Computed values

Task: estimate the RPBE result for a single Ru adatom at a square-microfaceted A step of Ru(0001) whose edge has Sn in every third site (remark: the same calculation in r2SCAN+rVV10 missed its lab check on barriers; the adatom is metastable, as it's lower once it enters or rearranges the surface; functionals disagree on its spin; the added element's arrangement is assumed).
Answer: E_ES (exchange), descent saddle relative to terrace saddle -0.006 eV